Ir (Fm-3m), under (111)[-1-12] shear, all other stress components relaxed | DFT-r2SCAN (remark: past the first instability in r2SCAN) | strain energy at 17.5% shear strain: 275.0 meV atom⁻¹ | strain energy at 19.1% shear strain: 318.2 meV atom⁻¹ | strain energy at 21% shear strain: 368.8 meV atom⁻¹ | strain energy at 24.5% shear strain: 460.3 meV atom⁻¹
thermal ALD of ruthenium films on the Ru(0001) substrate by sequential exposures to [Ru(acac)3] and O3, doses: 10 Pa for 2 s then 100 Pa for 10 s, with 5 s purges, acac: acetylacetonate | a mean-field microkinetic model on RPBE//rev-vdW-DF2 (worse than guessing on published processes) (remark: this model missed its lab check; the model has no sink for the precursor's carbon, so any that stays limits growth; no growth of Ru, with solid RuO2 favoured; that may be false, as this functional puts deposition too far uphill) | net areal density of Ru atoms added per cycle at 100 °C: 0.00 atoms/nm² | net areal density of Ru atoms added per cycle at 200 °C: 0.00 atoms/nm² | net areal density of Ru atoms added per cycle at 300 °C: 0.00 atoms/nm²